First-principles data

Calculations on Sr₄Ca₃Ni₃ (space group P6₃mc, no. 186) with DFT (PBE) yield a unit cell dimension a of 10.61 Å and a cell parameter along the c axis of 6.531 Å.